Computed values

We ran HSE06-D3(BJ)//r2SCAN+rVV10 on the reaction O-H* + HfCp(NMe2)3 → O-Hf(C5H5)(NMe2)2* + HNMe2 (HfCp(NMe2)3 = (cyclopentadienyl)tris(dimethylamido)hafnium) at a full inhibitor layer of (dimethylamino)trimethylsilane (bound by SiMe3(NMe2) + H* → SiC3H9* + C2H7N; 2.5 per nm²) on amorphous HfO2 with 6.7 OH per nm² (1.19 nm² cell) (remark: not checked against measurements; a surface atom is drawn up, over an unknown barrier; one patch of a glass that a learned potential made; other bonds change too; the separated products may be too high) and found that its ΔE_rxn (separated reactants → separated products) is 0.05 eV.
When the reaction RuO4 → RuO3* + O* at a full inhibitor layer of benzotriazole (bound by benzotriazole → C6H5N3*; 1.9 per nm²) on clean Ru(0001) surface (1.57 nm² supercell) is calculated with r2SCAN+rVV10 (remark: not checked against measurements), the energy change of reaction from isolated reactants to adsorbed products is -4.98 eV.
When NH3(ads) → NH2(ads) + H(ads) on Rh(111) at a Cl precoverage of 7.0 nm⁻² (surface cell area 1.01 nm²) is calculated with RPBE//rev-vdW-DF2 (remark: not checked against measurements), the energy of reaction with all species adsorbed separately is 1.16 eV.
When the reaction CHCHCH* → CHCCH* + H* on Si-terminated hexagonal MoSi2(10-11) is calculated with RPBE//rev-vdW-DF2 (remark: not checked against measurements), the energy of reaction with all species adsorbed separately is 0.13 eV.
When the splitting of an adsorbed P2 molecule into 2 P adatoms on Mo(321) is calculated with optB88-vdW//rev-vdW-DF2 (remark: not checked against measurements), the energy of reaction with all species adsorbed separately is -1.49 eV.
When the reaction IrCp(CO)* → Ir(Cp)* + CO* on Ir(111) is calculated with rev-vdW-DF2 (remark: this method puts whole depositions too far uphill), the energy of reaction with all species adsorbed separately is -0.37 eV.
When the reaction SiCl2* → SiCl* + Cl* on Ni-terminated δ-Ni2Si(100) (axes b < a < c) is calculated with RPBE//rev-vdW-DF2 (remark: not checked against measurements), the energy of reaction with all species adsorbed separately is -0.35 eV.
When the reaction Si3H8 → SiH(SiH3)2* + H* on amorphous Al2O3 film surface with an areal OH density of 7.2/nm² (1.11 nm² supercell) is calculated with HSE06-D3(BJ)//r2SCAN+rVV10 (remark: not checked against measurements; a product has no bond to the surface, and might desorb; one patch of a glass that a learned potential made; the slab has a lower form), the E(adsorbed products) − E(separated reactants), with the surface annealed is -0.29 eV.